Relaxed structures from a DFT study of Cu on Ga's site at the Ga core of the 30° Shockley partial in GaSb (F-43m)

They can include metastable forms and reference structures, such as a clean host or a free molecule. Learned potentials proposed many of the starting structures, and made any amorphous part.

The defect in the perfect supercell (CuGa287Sb288, charge -2), relaxed in r2SCAN:
576
Lattice="22.5373 -21.2484 0 22.5373 21.2484 0 0 0 17.3492" pbc="T T T"
Sb 22.533 -18.597 0
Ga 25.035 -17.709 0
Sb 17.528 -15.052 0.001
Sb 25.04 -15.053 0.001
Ga 20.031 -14.166 0
Ga 27.544 -14.165 0
Sb 12.52 -11.509 0
Sb 20.033 -11.51 0.001
Sb 27.547 -11.511 0.001
Ga 15.024 -10.624 0
Ga 22.538 -10.625 0
Sb 15.024 -7.967 0
Sb 22.538 -7.969 0.001
Sb 30.056 -7.968 0.003
Ga 10.014 -7.08 0
Ga 17.529 -7.082 0
Ga 25.045 -7.087 0
Sb 10.015 -4.424 0
Sb 17.53 -4.426 0
Sb 25.049 -4.43 0
Ga 5 -3.542 0
Ga 12.519 -3.537 0
Ga 20.036 -3.542 0
Sb 5.005 -0.886 0
Sb 12.52 -0.881 0
Sb 20.036 -0.886 0
Sb 27.554 -0.893 0
Sb 35.058 -0.894 0.002
Ga 7.508 0.004 0
Ga 15.025 0.007 0
Ga 22.542 -0.002 0
Ga 45.062 -0.007 0
Sb 30.054 2.649 0
Sb 7.512 2.659 0
Sb 15.025 2.662 -0.001
Sb 22.54 2.654 0
Sb 37.561 2.653 0.001
Ga 25.045 3.539 0
Ga 32.557 3.539 0
Ga 40.063 3.539 0
Ga 10.017 3.553 0
Ga 17.53 3.55 -0.001
Sb 25.042 6.195 -0.001
Sb 32.553 6.197 0.001
Ga 20.029 7.09 0
Ga 27.546 7.081 0
Ga 35.057 7.082 0
Sb 27.544 9.738 0
Ga 22.527 10.624 0
Ga 30.047 10.625 0
Ga 15.036 10.698 0.015
Sb 30.048 13.281 0
Ga 17.461 14.129 0.014
Ga 25.031 14.162 -0.001
Sb 25.035 16.819 -0.001
Sb 33.824 -7.955 2.145
Ga 36.361 -7.121 2.115
Sb 36.302 -4.45 2.145
Ga 31.325 -3.559 2.149
Ga 21.279 -17.712 2.168
Sb 21.283 -15.054 2.169
Sb 28.801 -15.048 2.168
Ga 16.275 -14.167 2.169
Ga 23.787 -14.167 2.169
Sb 16.276 -11.51 2.169
Sb 23.789 -11.511 2.17
Sb 31.312 -11.502 2.163
Ga 11.267 -10.623 2.169
Ga 18.78 -10.624 2.169
Ga 26.295 -10.626 2.169
Sb 11.267 -7.966 2.168
Sb 18.78 -7.968 2.169
Sb 26.293 -7.97 2.171
Ga 13.771 -7.08 2.168
Ga 21.286 -7.085 2.169
Ga 28.802 -7.091 2.164
Sb 6.257 -4.426 2.168
Sb 13.772 -4.424 2.168
Sb 21.289 -4.428 2.169
Sb 28.81 -4.433 2.167
Ga 38.802 -3.564 2.151
Ga 8.76 -3.538 2.169
Ga 16.277 -3.538 2.169
Ga 23.796 -3.546 2.168
Sb 1.247 -0.889 2.168
Sb 8.763 -0.883 2.168
Sb 16.278 -0.883 2.168
Sb 23.795 -0.889 2.168
Sb 31.31 -0.897 2.167
Sb 38.808 -0.9 2.163
Ga 3.749 -0.001 2.169
Ga 11.267 0.006 2.169
Ga 18.784 0.002 2.168
Ga 26.302 -0.006 2.167
Ga 33.813 -0.003 2.164
Ga 41.308 -0.011 2.165
Sb 41.314 2.649 2.168
Sb 3.755 2.656 2.169
Sb 11.27 2.661 2.168
Sb 18.782 2.656 2.167
Sb 26.298 2.651 2.168
Sb 33.805 2.655 2.171
Ga 6.259 3.546 2.168
Ga 21.287 3.542 2.168
Ga 28.803 3.536 2.168
Ga 36.31 3.538 2.168
Ga 13.774 3.553 2.168
Sb 13.774 6.206 2.164
Sb 21.285 6.197 2.167
Sb 28.799 6.194 2.168
Sb 36.309 6.196 2.17
Ga 8.769 7.093 2.165
Ga 16.282 7.09 2.172
Ga 23.789 7.082 2.168
Ga 31.302 7.082 2.169
Sb 16.276 9.737 2.164
Sb 23.787 9.738 2.167
Sb 31.301 9.739 2.168
Ga 11.284 10.641 2.151
Ga 18.776 10.626 2.173
Ga 26.29 10.623 2.168
Sb 18.78 13.28 2.163
Sb 26.291 13.279 2.167
Ga 21.278 14.158 2.172
Ga 28.793 14.166 2.168
Sb 21.276 16.816 2.164
Ga 23.777 17.702 2.168
Sb 22.534 -18.596 4.337
Ga 25.038 -17.708 4.337
Sb 17.527 -15.055 4.338
Sb 25.042 -15.052 4.337
Ga 20.03 -14.168 4.338
Ga 27.547 -14.163 4.337
Sb 12.519 -11.509 4.338
Sb 20.032 -11.511 4.338
Sb 27.551 -11.508 4.337
Ga 15.023 -10.623 4.338
Ga 22.537 -10.626 4.338
Ga 30.06 -10.623 4.333
Sb 15.023 -7.967 4.337
Sb 22.536 -7.97 4.339
Sb 30.06 -7.967 4.334
Ga 10.014 -7.08 4.337
Ga 17.527 -7.082 4.337
Ga 25.043 -7.087 4.339
Ga 32.576 -7.095 4.319
Sb 10.015 -4.424 4.337
Sb 17.53 -4.426 4.337
Sb 25.048 -4.43 4.338
Sb 32.563 -4.435 4.332
Sb 40.058 -4.436 4.33
Ga 35.075 -3.561 4.319
Ga 5.002 -3.541 4.337
Ga 12.519 -3.537 4.337
Ga 20.036 -3.543 4.337
Ga 27.558 -3.549 4.335
Sb 5.006 -0.885 4.337
Sb 12.521 -0.882 4.337
Sb 20.036 -0.887 4.336
Sb 27.552 -0.891 4.338
Sb 35.059 -0.898 4.334
Sb 42.564 -0.893 4.336
Ga 7.509 0.004 4.337
Ga 15.025 0.005 4.337
Ga 22.542 -0.003 4.337
Ga 30.06 -0.01 4.335
Ga 37.562 -0.012 4.333
Sb 30.053 2.65 4.338
Sb 37.56 2.648 4.337
Sb 7.513 2.659 4.337
Sb 15.026 2.66 4.337
Sb 22.54 2.653 4.336
Ga 17.533 3.541 4.339
Ga 25.046 3.538 4.337
Ga 32.556 3.54 4.339
Ga 40.062 3.535 4.337
Ga 10.018 3.55 4.337
Sb 10.02 6.204 4.336
Sb 17.532 6.193 4.338
Sb 25.043 6.194 4.336
Sb 32.553 6.198 4.339
Ga 12.527 7.095 4.335
Ga 20.035 7.083 4.339
Ga 27.547 7.08 4.337
Ga 35.057 7.082 4.338
Sb 12.525 9.747 4.33
Sb 20.035 9.736 4.337
Sb 27.546 9.737 4.336
Ga 15.035 10.628 4.335
Ga 22.536 10.622 4.339
Ga 30.048 10.626 4.337
Sb 15.022 13.28 4.332
Sb 22.541 13.278 4.338
Sb 30.049 13.282 4.336
Ga 17.528 14.152 4.334
Ga 25.04 14.162 4.339
Sb 25.037 16.82 4.337
Ga 20.022 17.695 4.335
Ga 22.529 21.243 4.337
Ga 21.28 -17.711 6.506
Sb 21.284 -15.054 6.506
Sb 28.801 -15.048 6.506
Ga 16.274 -14.168 6.506
Ga 23.788 -14.167 6.506
Sb 16.274 -11.511 6.506
Sb 23.791 -11.51 6.506
Sb 31.309 -11.504 6.506
Ga 11.266 -10.622 6.506
Ga 18.779 -10.625 6.506
Ga 26.298 -10.625 6.506
Sb 11.267 -7.966 6.506
Sb 18.778 -7.969 6.506
Sb 26.3 -7.969 6.506
Sb 33.812 -7.966 6.506
Ga 13.771 -7.08 6.506
Ga 21.283 -7.084 6.506
Ga 28.811 -7.09 6.506
Ga 36.325 -7.095 6.506
Sb 6.258 -4.425 6.506
Sb 13.772 -4.424 6.506
Sb 21.288 -4.428 6.506
Sb 28.807 -4.432 6.506
Sb 36.308 -4.436 6.506
Ga 31.319 -3.555 6.506
Ga 38.813 -3.558 6.506
Ga 8.761 -3.538 6.506
Ga 16.277 -3.539 6.506
Ga 23.796 -3.545 6.506
Sb 1.248 -0.889 6.506
Sb 8.764 -0.882 6.506
Sb 16.278 -0.884 6.506
Sb 23.794 -0.888 6.506
Sb 31.308 -0.895 6.506
Sb 38.81 -0.896 6.506
Ga 3.75 0 6.506
Ga 11.268 0.006 6.506
Ga 18.785 -0.002 6.506
Ga 26.301 -0.006 6.506
Ga 33.815 -0.012 6.506
Ga 41.312 -0.01 6.506
Sb 33.806 2.649 6.506
Sb 41.315 2.649 6.506
Sb 3.755 2.656 6.506
Sb 11.27 2.661 6.506
Sb 18.785 2.651 6.506
Sb 26.297 2.652 6.506
Ga 6.259 3.545 6.506
Ga 13.775 3.55 6.506
Ga 21.289 3.539 6.506
Ga 28.802 3.536 6.506
Ga 36.31 3.535 6.506
Sb 13.775 6.203 6.506
Sb 21.288 6.193 6.506
Sb 28.799 6.194 6.506
Sb 36.308 6.194 6.506
Ga 8.77 7.09 6.506
Ga 16.282 7.085 6.506
Ga 23.792 7.08 6.506
Ga 31.301 7.085 6.506
Sb 16.278 9.737 6.506
Sb 23.792 9.736 6.506
Sb 31.3 9.741 6.506
Ga 11.282 10.628 6.506
Ga 18.782 10.622 6.506
Ga 26.294 10.622 6.506
Sb 18.782 13.278 6.506
Sb 26.297 13.279 6.506
Ga 21.283 14.159 6.506
Ga 28.798 14.166 6.506
Sb 21.279 16.817 6.506
Ga 23.781 17.702 6.506
Sb 22.534 -18.596 8.675
Ga 25.038 -17.708 8.675
Sb 17.527 -15.055 8.675
Sb 25.042 -15.052 8.675
Ga 20.03 -14.168 8.675
Ga 27.547 -14.163 8.676
Sb 12.519 -11.509 8.674
Sb 20.032 -11.511 8.674
Sb 27.551 -11.508 8.675
Ga 15.023 -10.623 8.675
Ga 22.537 -10.626 8.674
Ga 30.06 -10.623 8.68
Sb 15.023 -7.967 8.675
Sb 22.536 -7.97 8.673
Sb 30.06 -7.967 8.679
Ga 10.015 -7.08 8.675
Ga 17.527 -7.082 8.675
Ga 25.043 -7.087 8.674
Ga 32.576 -7.095 8.694
Sb 10.015 -4.424 8.675
Sb 17.53 -4.426 8.675
Sb 25.048 -4.43 8.675
Sb 32.563 -4.435 8.68
Sb 40.058 -4.436 8.682
Ga 35.075 -3.561 8.693
Ga 5.002 -3.541 8.675
Ga 12.519 -3.537 8.675
Ga 20.036 -3.542 8.675
Ga 27.558 -3.549 8.678
Sb 5.006 -0.885 8.675
Sb 12.521 -0.882 8.675
Sb 20.036 -0.887 8.676
Sb 27.552 -0.891 8.675
Sb 35.059 -0.898 8.678
Sb 42.564 -0.893 8.677
Ga 7.509 0.004 8.675
Ga 15.025 0.005 8.675
Ga 22.542 -0.003 8.676
Ga 30.06 -0.01 8.678
Ga 37.562 -0.012 8.68
Sb 30.053 2.65 8.675
Sb 37.56 2.648 8.675
Sb 7.513 2.659 8.675
Sb 15.026 2.66 8.676
Sb 22.54 2.653 8.676
Ga 17.533 3.542 8.673
Ga 25.045 3.538 8.676
Ga 32.556 3.54 8.673
Ga 40.062 3.535 8.675
Ga 10.018 3.55 8.675
Sb 10.02 6.204 8.677
Sb 17.532 6.193 8.674
Sb 25.043 6.194 8.676
Sb 32.553 6.198 8.673
Ga 12.527 7.095 8.678
Ga 20.035 7.082 8.674
Ga 27.547 7.08 8.675
Ga 35.057 7.082 8.674
Sb 12.525 9.747 8.682
Sb 20.035 9.736 8.675
Sb 27.546 9.737 8.676
Ga 15.035 10.628 8.678
Ga 22.536 10.622 8.674
Ga 30.048 10.626 8.675
Sb 15.022 13.28 8.681
Sb 22.541 13.278 8.674
Sb 30.049 13.282 8.676
Ga 17.528 14.152 8.678
Ga 25.041 14.162 8.673
Sb 25.037 16.82 8.676
Ga 20.022 17.695 8.677
Ga 22.529 21.243 8.675
Ga 21.279 -17.712 10.844
Sb 21.283 -15.054 10.843
Sb 28.801 -15.048 10.844
Ga 16.275 -14.167 10.843
Ga 23.787 -14.167 10.843
Sb 16.276 -11.51 10.843
Sb 23.789 -11.511 10.843
Sb 31.312 -11.502 10.849
Ga 11.267 -10.623 10.844
Ga 18.78 -10.624 10.843
Ga 26.295 -10.626 10.844
Sb 11.267 -7.966 10.844
Sb 18.78 -7.968 10.843
Sb 26.293 -7.97 10.841
Ga 13.771 -7.08 10.844
Ga 21.286 -7.085 10.843
Ga 28.802 -7.091 10.849
Sb 6.257 -4.426 10.844
Sb 13.772 -4.424 10.844
Sb 21.289 -4.428 10.844
Sb 28.81 -4.433 10.845
Ga 8.76 -3.538 10.844
Ga 16.277 -3.538 10.844
Ga 23.796 -3.546 10.844
Sb 1.247 -0.889 10.844
Sb 8.763 -0.883 10.844
Sb 16.278 -0.883 10.844
Sb 23.795 -0.889 10.844
Sb 31.31 -0.897 10.845
Sb 38.808 -0.9 10.849
Ga 3.749 -0.001 10.844
Ga 11.267 0.007 10.844
Ga 18.784 0.002 10.844
Ga 26.302 -0.006 10.845
Ga 33.813 -0.003 10.848
Ga 41.308 -0.011 10.847
Sb 41.314 2.649 10.844
Sb 3.755 2.656 10.844
Sb 11.27 2.661 10.844
Sb 18.782 2.656 10.845
Sb 26.298 2.651 10.844
Sb 33.805 2.655 10.841
Ga 6.259 3.546 10.844
Ga 21.287 3.542 10.844
Ga 28.803 3.536 10.844
Ga 36.31 3.539 10.844
Ga 13.774 3.553 10.844
Sb 13.774 6.206 10.848
Sb 21.285 6.197 10.845
Sb 28.799 6.194 10.844
Sb 36.309 6.196 10.842
Ga 8.769 7.093 10.847
Ga 16.282 7.09 10.84
Ga 23.789 7.082 10.844
Ga 31.302 7.082 10.843
Sb 16.276 9.738 10.849
Sb 23.787 9.738 10.845
Sb 31.301 9.739 10.844
Ga 18.776 10.626 10.84
Ga 26.29 10.623 10.844
Sb 18.78 13.28 10.849
Sb 26.291 13.279 10.845
Ga 21.278 14.158 10.84
Ga 28.793 14.166 10.844
Sb 21.276 16.816 10.848
Ga 23.777 17.702 10.844
Sb 33.824 -7.956 10.868
Ga 36.361 -7.121 10.897
Sb 36.302 -4.45 10.868
Ga 31.325 -3.559 10.863
Ga 38.802 -3.564 10.861
Ga 11.284 10.64 10.862
Sb 22.533 -18.597 13.012
Ga 25.035 -17.709 13.012
Sb 17.528 -15.052 13.012
Sb 25.04 -15.053 13.012
Ga 20.031 -14.166 13.012
Ga 27.544 -14.165 13.013
Sb 12.52 -11.509 13.012
Sb 20.033 -11.51 13.012
Sb 27.547 -11.511 13.011
Ga 15.024 -10.624 13.012
Ga 22.538 -10.625 13.012
Ga 30.052 -10.621 13.019
Sb 15.024 -7.967 13.012
Sb 22.538 -7.969 13.012
Sb 30.057 -7.968 13.01
Ga 10.014 -7.08 13.012
Ga 17.529 -7.082 13.012
Ga 25.044 -7.087 13.012
Sb 10.015 -4.424 13.012
Sb 17.53 -4.426 13.012
Sb 25.049 -4.43 13.012
Sb 32.584 -4.449 13.017
Sb 40.046 -4.45 13.032
Ga 27.559 -3.551 13.015
Ga 5 -3.542 13.012
Ga 12.519 -3.537 13.012
Ga 20.036 -3.542 13.012
Sb 5.005 -0.886 13.012
Sb 12.52 -0.881 13.012
Sb 20.036 -0.886 13.012
Sb 27.554 -0.893 13.013
Sb 35.058 -0.894 13.01
Sb 42.562 -0.896 13.015
Ga 7.508 0.004 13.012
Ga 15.025 0.007 13.012
Ga 22.542 -0.002 13.013
Ga 30.063 -0.01 13.015
Ga 37.558 -0.006 13.018
Ga 45.062 -0.007 13.012
Sb 30.054 2.649 13.012
Sb 7.512 2.659 13.013
Sb 15.025 2.662 13.013
Sb 22.54 2.654 13.013
Sb 37.561 2.653 13.011
Ga 25.045 3.539 13.012
Ga 32.557 3.539 13.012
Ga 40.063 3.539 13.013
Ga 10.017 3.553 13.012
Ga 17.53 3.55 13.013
Sb 10.022 6.206 13.015
Sb 17.526 6.203 13.015
Sb 25.042 6.195 13.013
Sb 32.553 6.197 13.012
Ga 12.524 7.114 13.015
Ga 20.029 7.09 13.012
Ga 27.546 7.081 13.012
Ga 35.057 7.082 13.012
Sb 20.024 9.744 13.016
Sb 27.544 9.738 13.013
Sb 12.534 9.762 13.032
Ga 22.527 10.624 13.012
Ga 30.047 10.625 13.012
Ga 15.035 10.697 12.998
Sb 22.529 13.28 13.015
Sb 30.048 13.281 13.012
Ga 17.46 14.128 12.998
Ga 25.031 14.162 13.013
Sb 25.035 16.819 13.013
Ga 20.002 17.691 13.014
Ga 32.58 -7.119 13.077
Ga 35.1 -3.555 13.077
Sb 14.959 13.323 13.13
Ga 21.281 -17.707 15.181
Sb 21.285 -15.05 15.181
Sb 28.795 -15.054 15.181
Ga 16.275 -14.167 15.181
Ga 23.788 -14.165 15.181
Sb 16.276 -11.51 15.181
Sb 23.79 -11.51 15.181
Sb 31.308 -11.51 15.181
Ga 11.267 -10.623 15.181
Ga 18.78 -10.624 15.181
Ga 26.296 -10.625 15.181
Ga 33.792 -10.55 15.181
Sb 11.267 -7.966 15.181
Sb 18.781 -7.968 15.181
Sb 26.296 -7.969 15.181
Sb 33.938 -7.924 15.181
Ga 13.771 -7.08 15.181
Ga 21.286 -7.084 15.181
Ga 28.806 -7.093 15.181
Cu 36.31 -7.084 15.181
Sb 36.312 -4.57 15.181
Sb 6.257 -4.426 15.181
Sb 13.772 -4.424 15.181
Sb 21.289 -4.428 15.181
Sb 28.814 -4.434 15.181
Ga 31.331 -3.563 15.181
Ga 38.738 -3.554 15.181
Ga 8.76 -3.538 15.181
Ga 16.277 -3.538 15.181
Ga 23.796 -3.546 15.181
Sb 1.244 -0.891 15.181
Sb 8.763 -0.882 15.181
Sb 16.278 -0.883 15.181
Sb 23.795 -0.889 15.181
Sb 31.313 -0.9 15.181
Sb 38.815 -0.893 15.181
Ga 3.746 -0.003 15.181
Ga 11.267 0.008 15.181
Ga 18.784 0.003 15.181
Ga 26.302 -0.006 15.181
Ga 33.818 -0.005 15.181
Ga 41.308 -0.002 15.181
Sb 3.751 2.652 15.181
Sb 11.27 2.663 15.181
Sb 18.782 2.657 15.181
Sb 26.298 2.651 15.181
Sb 33.806 2.653 15.181
Sb 41.318 2.656 15.181
Ga 6.254 3.542 15.181
Ga 21.287 3.544 15.181
Ga 28.803 3.536 15.181
Ga 36.31 3.538 15.181
Ga 13.773 3.558 15.181
Sb 13.774 6.21 15.181
Sb 21.283 6.199 15.181
Sb 28.799 6.194 15.181
Sb 36.309 6.196 15.181
Ga 8.76 7.091 15.181
Ga 16.276 7.113 15.181
Ga 23.787 7.083 15.181
Ga 31.302 7.082 15.181
Sb 23.785 9.739 15.181
Sb 31.3 9.739 15.181
Sb 16.255 9.76 15.181
Ga 18.758 10.639 15.181
Ga 26.288 10.623 15.181
Sb 18.751 13.291 15.181
Sb 26.29 13.28 15.181
Ga 21.254 14.155 15.181
Ga 28.792 14.166 15.181
Sb 21.271 16.814 15.181
Ga 23.772 17.699 15.181
Sb 14.96 13.323 17.233
Ga 30.052 -10.621 17.343
Ga 32.579 -7.12 17.285
Sb 32.584 -4.449 17.344
Sb 40.046 -4.45 17.33
Ga 27.559 -3.551 17.346
Ga 35.1 -3.555 17.284
Sb 42.562 -0.896 17.347
Ga 30.063 -0.01 17.346
Ga 37.558 -0.006 17.343
Sb 10.022 6.206 17.347
Sb 17.526 6.203 17.347
Ga 12.524 7.114 17.347
Sb 20.024 9.744 17.346
Sb 12.534 9.762 17.33
Sb 22.529 13.28 17.346
Ga 20.002 17.691 17.347
